r2SCAN meta-GGA run on MgTiInC (space group P-6m2, #187) finished: average volume per atom = 16.2 Å3/atom
rev-vdW-DF2 run on CuGeO₂ (space group Cmc2₁, #36) finished: formation energy per atom = -0.93 eV per atom
HSE06 hybrid DFT run on GaSe, sheet finished: theoretical bandgap energy = 2.91 eV
MACE-MPA-0 (machine-learned potential) run on Sn4SeSTe2 (space group P2/m), on the lattice of Pb4SeSTe2 finished: Hill shear modulus = 19.02 GPa, Hill-averaged Young's modulus = 47.41 GPa, polycrystalline Poisson's ratio ν (Hill average) = 0.246, polycrystalline longitudinal sound velocity = 3.220 km/s, transverse acoustic velocity vT in polycrystalline form = 1.868 km/s, ΘD (elastic) = 194.3 K